Simulation summary

monoclinic WLu<sub>2</sub>O<sub>6</sub> (P2/c, No. 13); r2SCAN; electron Fröhlich coupling constant 4.60; e⁻ polaron binding energy 333 meV; effective LO phonon energy ħω_LO 68 meV
FeAs3O9 (Cc), at 300 K; r²SCAN+U; third- to second-order force ratio F<sub>3</sub>/F<sub>2</sub> in percent at classical thermal displacements 16; percentage contribution of four-phonon processes to the scattering of heat-carrying phonons 24; off-diagonal contribution to lattice thermal conductivity in percent 21